First-principles data

Task: estimate the r2SCAN result for Ta2Pr2CaN6 (space group I4/mmm) (remark: 4f levels left out).
Answer: calculated smallest direct band-gap energy Eg,dir 0.51 eV

Task: estimate the the study of a defect (r2SCAN+rVV10, against HSE06's band edges, with one trapped carrier's self-interaction removed) result for interstitial H in Ti(CO3)2 (space group Pa-3).
Answer: ΔEf of the defect at midgap under optimal growth conditions for its formation -0.43 eV